| crystal | space group | case | functional | result |
|---|---|---|---|---|
| LaCuGe | P-6m2 | +1.5% biaxial strain in the (0001) plane | GGA-PBEsol | density of states within about 0.2 eV of the Fermi level 0.637 states/eV per atom; mean Fermi velocity 2.830 10⁵ m/s; energy relative to the unstrained cell 5.091 meV/atom; mean in-plane stress, positive in tension 2.620 GPa |
| Fe3Pb | P63/mmc | - | MS-PBEl | density of states within about 0.2 eV of the Fermi level 0.643 states/eV per atom; spin polarisation near the Fermi level -32.49 %; largest spin moment on one atom 2.663 μB |
| Ti3SeTe5 | P3m1 | on the lattice of Zr3SeTe5 | HSE06+D3(BJ) | density of states within about 0.2 eV of the Fermi level 0.210 states/eV per atom |
| Hf4Ru3Co | Pmmm | - | PBEsol+SOC | density of states within about 0.2 eV of the Fermi level 0.538 states/eV per atom; largest spin moment on one atom 0.569 μB; largest orbital moment on one atom, in size 0.041 μB |
| Al4N2AsSb | Pmm2 | -1% biaxial strain in the (100) plane | LDA | density of states within about 0.2 eV of the Fermi level 0.229 states/eV per atom |
| Cd2WMoN4 | P-6m2 | - | rSCAN | density of states within about 0.2 eV of the Fermi level 0.105 states/eV per atom |
| Ba2RuHgN | P4/mmm | - | r²SCAN | density of states within about 0.2 eV of the Fermi level 0.508 states/eV per atom; shear modulus (Hill average) 29.53 GPa; Young's modulus (Hill average) 76.35 GPa; elastic constant C11 97.48 GPa; elastic constant C12 17.36 GPa; elastic constant C13 30.61 GPa |
| TaCu2 | Fd-3m | - | r²SCAN | density of states within about 0.2 eV of the Fermi level 1.766 states/eV per atom; shear modulus (Hill average) 50.47 GPa; Young's modulus (Hill average) 139.1 GPa; elastic constant C11 258.1 GPa; elastic constant C12 157.2 GPa; elastic constant C44 50.49 GPa |
| MoCr2C | Cmcm | +0.75% uniaxial strain along [100] | TM | density of states within about 0.2 eV of the Fermi level 0.733 states/eV per atom |
| Lu2Mo2C3 | C2/m | - | GGA-PBEsol | density of states within about 0.2 eV of the Fermi level 0.298 states/eV per atom |
| LuPo | Fm-3m | - | r²SCAN | density of states within about 0.2 eV of the Fermi level 0.650 states/eV per atom; mean Fermi velocity 7.124 10⁵ m/s |
| VMo8 | I4/mmm | +2.4% biaxial strain in the (001) plane, other dimensions held | r²SCAN | density of states within about 0.2 eV of the Fermi level 0.537 states/eV per atom; energy relative to the unstrained cell 33.15 meV/atom; mean in-plane stress, positive in tension 13.57 GPa |